First-principles data

the reaction CH3C(CH2)CH2* → tmm* + H* on Al/Ru-terminated RuAl(110), tmm: trimethylenemethane by RPBE//rev-vdW-DF2 (remark: not checked against measurements) => reaction energy at infinite separation of the adsorbed species 0.02 eV
non-crystalline In-Ga oxide of metal composition In:Ga = 1:1, O atom (bonded to 1 In and 2 Ga; 1.54 Å from the defect) at interstitial H (charge -1; as a hydroxyl; nearest metals Ga at 2.5 Å, In at 2.5 Å, In at 2.7 Å, In at 2.7 Å and In at 2.8 Å) by DFT-r2SCAN (remark: not checked against measurements; a learned potential made the glass; it may ionize in a larger cell; metals trap two of the electrons, and in HSE06 such forms are almost never as stable as charge +1; includes a lasting rearrangement of the glass; without the cell's charged background, about 0.2 eV higher per unit of positive charge; with the core hole its sign may differ) => O 1s XPS binding energy shift (initial-state approximation) referenced to the mean of all O sites in the defect-free film -0.03 eV, O 1s binding energy shift in the initial-state approximation, relative to the same atom without the defect 0.23 eV